Computed values

* Ca6Sn2O [Fm-3m], neutral Sn vacancy, 36-atom cell: TASK (remark: doubtful: the moment doesn't fit the electron count, so bands are partly filled on this k-mesh) net spin moment of the cell 1.5 μB, largest spin moment on one atom 0.033 μB
* ordered In0.5Ga0.5S0.5Se0.5 [C2/m], neutral V_Ga defect, 24 atoms per supercell: DFT (LDA) net spin moment of the cell 0.923 μB, largest spin moment on one atom 0.392 μB
* B1 Cu2 In1 S4 [I-4], As_S defect, 1/20 substitution: PBEsol+D3(BJ) (remark: doubtful: the moment doesn't fit the electron count, so bands are partly filled on this k-mesh) net spin moment of the cell 0.859 μB, largest spin moment on one atom 0.115 μB
* half-Heusler LiZnAs [F-43m], neutral As vacancy, 48-atom cell: r2SCAN+D4 (remark: doubtful) net spin moment of the cell 0.337 μB, largest spin moment on one atom 0.018 μB
* tetragonal SiS2 [I-42d], Zn substituting for Si, 1 in 8: DFT (LDA) (remark: doubtful: the moment doesn't fit the electron count, so bands are partly filled on this k-mesh) net spin moment of the cell 1.802 μB, largest spin moment on one atom 0.169 μB
* ZnP2 (zinc diphosphide) [Pna21], Sn_P defect (site 1 of 2), 1/16 substitution: r2SCAN+rVV10 (remark: doubtful) net spin moment of the cell 0.111 μB, largest spin moment on one atom 0.018 μB
* MoVSe4 [P-3m1], Bi substituting for V, 1 in 6: HSE06+D3(BJ) net spin moment of the cell 5.234 μB, largest spin moment on one atom 1.372 μB
* Cs2H2SSe [P1], neutral H vacancy (next to 1 S), 36-atom cell: PBEsol+D3(BJ) net spin moment of the cell 1 μB
* GaS (gallium monosulfide) [R-3m], Ru_S defect, 1/14 substitution: r2SCAN+rVV10 net spin moment of the cell 2 μB, largest spin moment on one atom 1.654 μB
* BaWO4 (barium tungsten oxide) [C2/c], Ge_W defect, 1/4 substitution: EV93 net spin moment of the cell 1.998 μB, largest spin moment on one atom 0.583 μB
* LiNbO3-type zinc metagermanate [R3c], Na_Zn defect, 1/8 substitution: DFT-HSE06 (remark: doubtful) net spin moment of the cell 1 μB
* Na2ScAgF6 [R3], O substituting for F (4-fold site), 1 in 24: DFT-PBEsol net spin moment of the cell 1 μB, largest spin moment on one atom 0.379 μB